First-principles data

## Si on Ga's site with added H near the interface of Al2O3 on GaN(0001), 0.9 Å into the GaN from interface 1, the Ga face, (0001), of GaN against Al2O3
HSE06 results
remark: one site in one model
net spin moment (charge state 0): 0.00 μB

## single O atom on the Ir(211) surface bearing 1.6 CH3C5H4 per nm², 1.82 nm² of surface per periodic cell
rev-vdW-DF2 results
shortest bond from adsorbate O to surface Ir: 1.92 Å

## amorphous SiO2 with 4.1 OH per nm², band of the Si-O stretch of OH bonded to Si (mixed with the bend of OH bonded to Si; motion of the slab's own bonds; the highest in wavenumber of 3 such; one mode per cell) at the reacting site after the step (O)2Hf(NEtMe)2* + H2O → (O)2Hf(NEtMe)(OH)* + HNEtMe (earlier: Hf(NEtMe)4 binds at O-H and loses NEtMe as HNEtMe, then the grafted group loses NEtMe as HNEtMe to another O-H), 1.5 nm² cell
r2SCAN+rVV10 results
remark: not checked against measurements; one small patch, and a learned potential made the glass; the product may have lower forms
infrared intensity (per cell, field normal to the surface): 1.2 km/mol

## a-In–Ga–Zn–O with cation ratio In:Ga:Zn = 4:1:1, Ga atom (bonded to 4 O at 1.82 to 1.89 Å), defect-free, melt-quenched sample 6
LAK on r2SCAN geometries results
remark: such values missed their lab check; a learned potential made the glass
quadrupole coupling C_Q of ⁷¹Ga: -11.8 MHz

## layered hexagonal AlN alloyed with Be and Sn (12.5% and 12.5% of the cation sublattice, respectively), flat layers imposed, zero pressure, one Al36Be6Sn6N48 SQS
HSE06 on r2SCAN+rVV10 geometries results
remark: this method missed its lab check
theoretical band gap (counting any defect levels): 2.6 eV

## acid-hydrolytic Si-H bond rupture in the Si(GeH3)3-H cluster of SiGe with H3O⁺ in water, 3 extra explicit H2O, [etchant] = 1 M, direct route, no adduct
B3LYP-D4/C-PCM results
remark: this method missed its lab check; probably too high, as the hydronium must stay beside the bond
Gibbs energy rise at 25 °C (between the two points that set ωB97M-V's barrier): 146.9 kJ/mol

## hexagonal La2O3, point defect N_O, spin magnetic moments of 0 and 1 μB in charge states +7 and +6, respectively, metastable in charge state +6
HISS results
remark: it has rearranged away from the named sites; one charge is never the lowest (negative U); an unsure charge correction; such values missed their lab check
vertical emission energy if radiative (electron capture at charge +7): 0.39 eV
vertical photoionization energy (electron release from charge +6): 2.87 eV

## polar orthorhombic HfO2 (No. 29), point defect Mg_Hf, overall spin moment 1 μB when the defect charge is -1, 0 μB when it is -2
r2SCAN results
remark: one charge is never the lowest (negative U)
mass-weighted displacement ΔQ between the charge states (-1/-2): 2.65 amu^½ Å
largest displacement of an atom between the charge states (-1/-2): 0.13 Å